compound	space group	case	theory	result
beta-gallia	-	Si substitutional on Ga next to a Ca substitutional on Ga (Si_Ga–Ca_Ga), charge 0, on the Ga site with 6 O at 1.94 to 2.07 Å and the Ga site with 4 O at 1.84 to 1.87 Å, atom: Ca with 6 O at 2.20 to 2.30 Å, part of the defect	r²SCAN	ground-state q_Bader(Ca) 1.56 e
Ru2Al3	I4/mmm	Ca migration by the vacancy mechanism, on Ru's site, paired with a vacancy of Ru	r²SCAN	Bader charge on Ca at the saddle point 1.13 e; m_Ca at the TS 0 μB; V_rel (saddle point) 18.6 Å3; nearest calcium-aluminum distance at the transition state 2.70 Å; nearest calcium-ruthenium distance at the transition state 2.85 Å